Task: estimate the RPBE result for HCHO adsorbed on bare RuAl(110) (coverage 1.00 per nm², intact) (remark: the same calculation in r2SCAN+rVV10 missed its lab check).
Answer: E_ads (negative for stable adsorption) -0.98 eV

Q: What does harmonic transition-state theory on optB88-vdW//rev-vdW-DF2 give for the elementary step HCl* → Cl* + H* over the silicon-terminated (112) facet of tetragonal MoSi2 with nitrogen preadsorbed at 9.7 atoms nm⁻² (1.24 nm² cell) (remark: the same calculation in rev-vdW-DF2 missed its lab check on clean surfaces' barriers; the layer has a lower arrangement that the search missed; the barrier may be too high, as the path starts above the reactants' lowest state; the surface itself rearranges; may include a further rebuilding of the surface)?
A: The log10 of the unblocked reaction probability per gas-surface encounter at 300 °C (no blocking by the layer) is -2.4.

Q: What does ωB97M(2)//PBE0-D3(BJ) give for the gas-phase reaction Ni(CH2CHCH2)Cp → Ni + cyclo[CH(CH2CHCH2)CHCHCHCH] (remark: the same calculation in ωB97M-V missed its lab check on main-group barriers; the saddle lies below the separated products; the products need a change of spin)?
A: The enthalpy of activation at 298 K for a single step is 151.2 kJ/mol.

Q: What does r²SCAN+rVV10 on rev-vdW-DF2 geometries give for an ordered monolayer of the alkene C13H24 (Si-H* + R-CH=CH2 → Si-CH2CH2R*, R = undec-10-enyl) on H-terminated Si(100)-(2×1) (one H per dimer atom) (3.38 molecules per nm², 2 per cell) (remark: not checked against measurements)?
A: The average reaction energy per adsorbate (uncoated surface and gas as reference, negative = favourable) is -2.38 eV.

Task: estimate the rev-vdW-DF2 result for solid Ti(C5H5)(NMe2)2Cl (molecular crystal, space group P21/c, 4 formula units per primitive cell) (remark: this method missed its lab check on differences between like compounds; melting and decomposition are ignored; this method overstates metal-organics' vapor pressures, on average over tenfold; this functional's sublimation energies depend on the pseudopotentials).
Answer: log10(p_vap/Pa) at 25 °C -0.6, log10(p_vap/Pa) at 75 °C 1.8, log10(p_vap/Pa) at 125 °C 3.5 and T_sub(P_vap = 1 Torr) 357 K

Task: estimate the ωB97M-V//ωB97X-D3(BJ) result for the electron-induced heterolytic cleavage SiH2BrI → SiH2I⁺ + Br⁻ in the gas phase (remark: not checked against measurements).
Answer: minimum energy thermochemically required for the reaction at 0 K 8.18 eV

Q: What does r²SCAN+rVV10 with HSE06 band edges give for interstitial Co in h-BN in P63/mmc (with the pure elements as reservoirs) (remark: a lower state may be missing; not checked against measurements)?
A: The midgap formation energy is 2.88 eV and the defect charge state q (EF at midgap) is 1 e.

Q: What does harmonic transition-state theory on r²SCAN+rVV10//rev-vdW-DF2 give for NH2NH* → NH2N* + H* on Ir(111) (remark: the same calculation in rev-vdW-DF2 missed its lab check on barriers)?
A: The log10(kf/s⁻¹) at 200 °C is 1.1, the log10(kf/s⁻¹) at 300 °C is 3.3, the log10(kf/s⁻¹) at 400 °C is 4.8 and the base-10 logarithm of the per-site reverse rate constant in s⁻¹ at 300 °C and unit coverages is 3.0.

Task: estimate the r²SCAN on HSE06 geometries result for Al on Ti's site in anatase TiO2 in I41/amd (charge +1, spin 1, about Cs symmetry, nucleus: O with 1 Al at 1.98 Å and 2 Ti at 2.10 to 2.28 Å, with the most spin, mean of 2 alike) (remark: a lower, rearranged state exists).
Answer: nuclear quadrupole coupling constant of ¹⁷O -12.8 MHz and spin-up minus spin-down electron count in the atom's Voronoi cell 0.811 electrons

Task: estimate the rev-vdW-DF2 result for the reaction CHCHCCH2O* + O* → CHCHCCHO* + OH* on Ru(10-15) (remark: this method missed its lab check).
Answer: ETS − EIS, with the reactants adsorbed separately as the initial state 1.66 eV

Q: What does RPBE//rev-vdW-DF2 give for bond scission in CHNH* to give CH* and NH* on ZrSi2(021) with Si termination (axis convention c < a < b) (remark: not checked against measurements)?
A: The reaction energy with each species adsorbed separately is -1.08 eV.

Q: What does r²SCAN-D4//ωB97X-D3(BJ) give for gaseous RuHF (name: fluorohydridoruthenium) (remark: a ground state's spin is unsure)?
A: The ΔE_elec(triplet − quintet) is 0.27 eV.

Task: estimate the HSE06-D3(BJ)//r²SCAN+rVV10 result for the reaction SiHCl3(g) → SiHCl2* + Cl* (dissociative adsorption) at the two atoms of one dimer (bare Si and bare Si) on otherwise H-covered Si(001)-2×1, with one Sb atom in the nearest like top site that isn't bonded to the site (no H on Sb, 2.36 nm² cell) (remark: not checked against measurements).
Answer: ΔE_ads before reaction (negative if bound) -0.55 eV and reaction energy with the separated reactants as the zero of energy, to the product -2.65 eV

Q: What does HSE06 (partly with r²SCAN force constants) + T-matrix and Boltzmann transport give for C on the Al site (C_Al) in 2H-AlN (neutral, 1 unpaired electron, C relaxed off the site, averaged over directions) (remark: the same calculation in r2SCAN missed its lab check; leaves out scattering by the defect's spin or reorientation)?
A: The n_defect for a 10% reduction in κL at 300 K is 1.1e+19 per cm³ and the n_defect for a 50% reduction in κL at 300 K is 1.5e+20 per cm³.

Q: What does PBEsol on r²SCAN+rVV10 geometries give for the ZrN/Al0.75Sc0.25N/ZrN stack in short circuit ((0001)-oriented wurtzite film, N-terminated (111) electrodes) (8 cation planes thick, ordered alloy with zigzag chains of the rarer cation, rock-salt ZrN strained to fit the film, single domain) (remark: not checked against measurements; an electrode reconstructed; an interface reacted)?
A: The Ez in the film (+z along the out-of-plane polarization) is -2.8 MV/cm.

Q: What does RPBE at r²SCAN's lattice give for C on the Si site (C_Si) in beta-Si3N4 in P6_3/m (charge 0, Cs symmetry, local vibrational mode: the highest of 3, in a phonon gap) (remark: its lab check passed, but had no case like this)?
A: The harmonic wavenumber is 799 cm^-1.